| formula | functional | remark | result |
|---|---|---|---|
| single Ni atom on freestanding graphene with a divacancy reconstructed into three pentagons and three heptagons | RPBE on r²SCAN+rVV10 geometries | not checked against measurements | barrier to pass through the sheet from where it lands 2.94 eV |
| one Cr atom on free-standing monolayer 1H-MoSe2 with a vacancy of one Mo and all its six Se neighbours | RPBE on r²SCAN+rVV10 geometries | not checked against measurements; the empty opening is metastable; a trap on the path costs more to leave; assumes that the spin changes freely; leaving the opening costs more | barrier to pass through the sheet from where it lands 0.04 eV |
| one Ru adatom on Stone-Wales-defective free-standing graphene | rev-vdW-DF2 on r²SCAN+rVV10 geometries | not checked against measurements; assumes that the spin changes freely | barrier to pass through the sheet from where it lands 2.95 eV |
| single Hf atom on a pristine 2D GaSe sheet, one monolayer thick and freestanding | RPBE on r²SCAN+rVV10 geometries | not checked against measurements; a trap on the path costs more to leave; the highest hop lies on one face, not in the crossing; assumes that the spin changes freely | barrier to pass through the sheet from where it lands 0.14 eV |
| one rhodium atom on a free-standing graphene sheet with a double-vacancy defect | HSE06+rVV10 on r²SCAN+rVV10 geometries | not checked against measurements; leaving the opening costs more | barrier to pass through the sheet from where it lands 0.63 eV |
| isolated H atom on a free-standing pristine graphene sheet | RPBE-D3(0) on r²SCAN+rVV10 geometries | r2SCAN+rVV10 missed the one such barrier measured; the atom probably desorbs more easily than it passes; partly strain, at r2SCAN+rVV10's lattice constant | barrier to pass through the sheet from where it lands 4.21 eV |
| one Br atom on free-standing monolayer 1H-WS2 with one S vacancy in the upper face | rev-vdW-DF2 on r²SCAN+rVV10 geometries | r2SCAN+rVV10 missed the one such barrier measured; bonds of the sheet break open; the atom probably desorbs more easily than it passes; partly strain, at r2SCAN+rVV10's lattice constant | barrier to pass through the sheet from where it lands (from above) 8.26 eV; barrier to pass through the sheet from where it lands (from below) 6.82 eV |
| one gold atom on a free-standing graphene sheet with a double-vacancy defect | RPBE on r²SCAN+rVV10 geometries | not checked against measurements; leaving the opening costs more | barrier to pass through the sheet from where it lands 0.00 eV |